DFT results

Formula & Symmetry & Case & experiment & Functional & Remark & Result \\
\hline
Cu$_{19}$Sn$_{16}$ & P1 & - & - & r2SCAN+rVV10 & - & mean atomic volume 17.5 Å^3/atom \\
CaRh2P2 & I4/mmm & (103) surface & - & r²SCAN & - & workfunction 3.66 eV \\
Cs$_2$AgBiBr$_6$ double perovskite & - & - & - & r2SCAN, over all directions & - & CBM effective mass 0.30 m0 \\
NaMgBO$_3$ & C2/m & - & - & r²SCAN & - & ΔH$_f$ -2.62 eV atom⁻¹ \\
RbNaO & P4/nmm & - & - & TDDFT on the F centre (PBE0, in an embedded cluster) & - & mean F-center absorption energy (TDDFT) 3.33 eV; F-centre excitation energy (lowest band component, TD-DFT) 3.25 eV; splitting of the F-center band components at the TD-DFT level 0.11 eV \\
TaSn & P2$_1$3 & - & - & r²SCAN & - & ΔH$_f$ 0.05 eV atom⁻¹ \\
ThWSi2 & Pnma & (010) surface & - & r2SCAN+rVV10 & - & workfunction 3.68 eV \\
MgAl$_2$GeN$_4$ & Pmn2$_1$ & - & - & r2SCAN+rVV10 & - & mean atomic volume 11.0 Å^3/atom \\
Tl$_2$ErCl$_5$ & Pnma & - & - & HSE06 & 4f levels left out & calculated E$_g$ (direct) 4.50 eV; calculated E$_g$ (with SOC) 4.19 eV \\
CsYSe2 & R-3m & (10-11) surface & - & r2SCAN+rVV10 & - & γ$_{surf}$ 0.55 J m⁻² \\
Ir2S7 & Pmmn & - & - & HSE06 & - & calculated band-gap energy 1.99 eV \\
LaRh$_6$Sb$_4$ & P-6m2 & - & - & r²SCAN & - & magnetization M 0.00 μ_B/atom \\
thenardite (Na$_2$SO$_4$) & Fddd & - & density = 2.67 g/cm³ (thenardite), cohesive energy = 687.7 kcal/mol (standard atomization enthalpy) & r²SCAN & - & theoretical density 2.70 g/cc; energy relative to competing phases -145 meV/atom; cohesive energy E$_c$ 4.32 eV atom⁻¹ \\
ZnAs & Pbca & - & - & r²SCAN & with most of the surface rearranged & elongation of the Wulff shape 1.08; flatness of the equilibrium crystal shape 1.06; percentage of total facet area from the dominant form in the equilibrium morphology 60 %; mean surface energy of the equilibrium morphology 0.546 J m⁻²; formation energy at a particle size of 5 nm -0.112 eV atom⁻¹; equilibrium crystal shape (ECS) sphericity Ψ 0.92 \\
wurtzite MgTe & - & - & density = 3.85 g/cm³ (wurtzite); MgTe (phase not stated): cohesive energy = 132 kcal/mol (four-coordinate structure) & r²SCAN & - & theoretical density 3.73 g/cc; energy relative to competing phases -526 meV/atom; cohesive energy E$_c$ 3.05 eV atom⁻¹ \\
GaSiS & R-3m & - & - & HSE06 & - & ΔH$_f$ -0.48 eV atom⁻¹ \\